According to HSE06 hybrid DFT, the (010) surface of Ba4FeRuO8 [Cmmm] (ending in Ba2O2 over FeRuO4, from the bulk band edges) has an electron affinity of 1.57 eV. At the HSE06 hybrid DFT level, the NbS3-I (10-2) surface [P-1, No. 2] (S-terminated, with half a layer of S and S beneath, from the bulk band edges) shows an electron affinity of 4.20 eV. At the r2SCAN meta-GGA level, the orthorhombic BaCuO2 (010) surface [Cmcm, No. 63] (O-terminated, with Ba beneath, from the bulk band edges) shows an electron affinity of 1.63 eV. According to r2SCAN meta-GGA, the scheelite-type ThGeO4 (101) surface (O-terminated, with Ge beneath, from the bulk band edges) has an electron affinity of 2.83 eV. According to HSE06 hybrid DFT, the hexagonal Li3P (10-10) surface (terminated by half a layer of Li, with Li2P beneath, from the bulk band edges) has an electron affinity of 1.98 eV. At the HSE06 hybrid DFT level, the (01-13) surface of 1T-SnSe2 [P-3m1] (ending in Se over Sn, from the bulk band edges) shows an electron affinity of 5.12 eV. When SnSe2 (P-3m1) is measured, the electron affinity is 5.18 eV (n-type). According to HSE06 hybrid DFT, the (0001) surface of 3R-MoSe2 [R3m] (ending in Se over Mo, from the bulk band edges) has an electron affinity of 3.89 eV. At the HSE06 hybrid DFT level, the brownmillerite Sr2In2O5 (010) surface (terminated by half a layer of O, with O beneath, from the bulk band edges) shows an electron affinity of 3.90 eV.